Computed values

| Compound | Symmetry | System | Theory | Remark | Result |
|---|---|---|---|---|---|
| GaAlAsSb | P3m1 | -1% biaxial strain in the (0001) plane | PBE0 | doubtful: the run may have ended in a false, metastable or unconverged electronic or spin state | calculated band gap 0.5 eV |
| LiCd | Pm$\bar{3}$m | - | DFT (PBEsol) | doubtful | mean Fermi velocity 10.91 10⁵ m/s |
| PtNiGeSi | Pm | +3% biaxial strain in the (001) plane, other dimensions held | DFT (PBEsol) | - | density of states within about 0.2 eV of the Fermi level 0.362 states/eV per atom |
| Hf3Zr2N5 | R-3m | +3% uniaxial strain along [010], other dimensions held | DFT-LDA | - | density of states within about 0.2 eV of the Fermi level 0.302 states/eV per atom; energy relative to the unstrained cell 15.90 meV/atom; uniaxial stress, positive in tension 14.26 GPa |